DFT results

[optB88-vdW] LuCuO2 (P63/mmc): conduction-band effective mass = 0.61 m0
[HSE06 hybrid DFT] ordered Sr0.75Ca0.25Se2 (P2): lowest zone-centre optic mode frequency (negative when imaginary) = 52.46 1/cm
[MN12-SX] Pb2LaNbO6 (I4/m), using the Ba2LaNbO6 cell parameters: calculated minimum direct band gap = 3.118 eV
[HSE06 hybrid DFT] In2Al3As3Sb2 (R3m): calculated band gap = 0.28 eV